{"compound": "surface reaction MoO2I2(ads) + AlH2(ads) → AlH2I(ads) + MoO2I(ads) on Mo(110)", "method": "harmonic transition-state theory on rev-vdW-DF2", "remark": "this method missed its lab check on barriers; a bond is so stretched that an adsorbate may be little more than its pieces; no saddle, and the path may rise further", "log10(k_rev/s⁻¹) at 300 °C, per site at unit coverages": 0.6}